Simulation summary

At the r2SCAN+SOC level, Au2GeS4Zn in I-42m shows a formation energy per atom of -0.29 eV atom⁻¹. At the PET-OMat-S (machine-learned potential) level, Al2NiPt in Fm-3m shows a formation energy per atom of -0.81 eV atom⁻¹. At the vdW-DF-C09 level, InAl3Ga3P4Sb3 in Cm (remark: doubtful: it includes the strain energy of another functional's geometry) shows a formation energy per atom of -0.24 eV atom⁻¹. According to HSE06, Co3Se4V in P-43m has a formation energy per atom of -0.10 eV atom⁻¹.